| Formula | Method | Remark | log10(kf/s⁻¹) at 200 °C, per site at unit coverages | log10(kf/s⁻¹) at 300 °C, per site at unit coverages | log10(kf/s⁻¹) at 400 °C, per site at unit coverages | log10(k_rev/s⁻¹) at 300 °C, per site at unit coverages |
|---|---|---|---|---|---|---|
| reaction CH3CCHCCH* + O* → CH2CCHCCH* + OH* on the Mo(321) surface | harmonic transition-state theory on rev-vdW-DF2 | this method missed its lab check on barriers | -3.5 | -0.7 | 1.2 | 4.1 |